1. Ir4Cu3O12 in Im-3, Au substituting for Cu, 1 in 6: optB88-vdW density of states within about 0.4 eV of the Fermi level 0.737 states/eV per atom
2. monoclinic Pd4Cu3In2 in C2/m, monoclinic, neutral Cu_In defect, supercell size: 36 atoms: BEEF-vdW density of states within about 0.4 eV of the Fermi level 0.379 states/eV per atom